Simulation summary

At the HSE06+D3 level, C$_4$H$_4$Cl$_2$ in P$\bar{1}$ shows a mean electron effective mass of 1.31 m_e.